First-principles data

Calculations on orthorhombic ordered IrGa0.5Al1.5 in No. 26 with r2SCAN yield an average partial charge on iridium by Bader partitioning of -3.25 e, an average partial charge on gallium by Bader partitioning of 0.41 e and an average partial charge on aluminum by Bader partitioning of 2.03 e.

With r2SCAN+rVV10, we obtain for 2MC-Sb5O7I an average partial charge on antimony by Bader partitioning of 1.94 e, an average partial charge on oxygen by Bader partitioning of -1.29 e and an average partial charge on iodine by Bader partitioning of -0.63 e.

With r2SCAN, we obtain for Mg5Al7O16 in P2/m an average partial charge on magnesium by Bader partitioning of 1.75 e, an average partial charge on aluminum by Bader partitioning of 2.59 e and an average partial charge on oxygen by Bader partitioning of -1.68 e.

With r2SCAN, we obtain for hexagonal Pd2Mg3Y in No. 191 an average partial charge on yttrium by Bader partitioning of 1.53 e, an average partial charge on magnesium by Bader partitioning of 1.32 e and an average partial charge on palladium by Bader partitioning of -2.75 e.